Compound	Symmetry	Case	Functional	Remark	Result
GdSbO3	Pnma	-	r2SCAN	-	maximum magnetic moment on an individual atom 6.87 Bohr magnetons; volume magnetization μ_0M 0.00 T; energy of the lowest non-ferromagnetic order relative to the ferromagnetic state -3 meV per magnetic atom
NiAlAsSe	Pca21	-	r2SCAN+rVV10	-	maximum magnetic moment on an individual atom 0.51 Bohr magnetons; volume magnetization μ_0M 0.00 T; magnitude of the spin polarisation of the Fermi-level density of states 0.00 %; energy of the lowest non-ferromagnetic order relative to the ferromagnetic state -14 meV per magnetic atom
Ti5Te6	C2/c	-	r2SCAN+rVV10	the magnetic order is undecided	magnetization M 0.00 μB/atom
NaAgCuAuS2	P2/m	-	r2SCAN	-	mean atomic volume 19.8 Å³/atom
MgNb2RuSe6	P2/m	-	r2SCAN+rVV10	-	mean atomic volume 19.9 Å³/atom
AuInHfO5	P212121	-	r2SCAN	-	mean atomic volume 13.7 Å³/atom
Pt2O3	Cmc21	-	r2SCAN	-	magnetization M 0.00 μB/atom
CuGeO3	P21/c	-	r2SCAN+U	-	maximum magnetic moment on an individual atom 0.71 Bohr magnetons; volume magnetization μ_0M 0.00 T; energy of the lowest non-ferromagnetic order relative to the ferromagnetic state -1 meV per magnetic atom
Li8AgBi3	P63/mcm	-	r2SCAN+rVV10	-	shear modulus G 21.9 GPa; Young's modulus 53 GPa
ZnV3O7	Pnma	-	r2SCAN+U	-	bulk modulus K 81 GPa
NbO(AsO4)	P4/n	-	HSE06	-	calculated electronic band gap 5.18 eV
MgFe2Ir4Al	P4/mmm	-	r2SCAN	-	mean atomic volume 13.7 Å³/atom
Sr2LaTaO6	P1	-	r2SCAN	-	bulk modulus K 132 GPa
InVMoF6(130) slab	Ima2	-	r2SCAN	-	γ_surf 0.49 J m-2
Sc6AgGaC2	Fm-3m	-	PBEsol	-	shear modulus G 57 GPa; Young's modulus 145 GPa
TiGa2Sn2	Cmmm	no spin	r2SCAN	-	ρ_calc 6.59 g/cm3; atomization energy per atom 3.53 eV per atom; N(E_F) 0.418 per eV per atom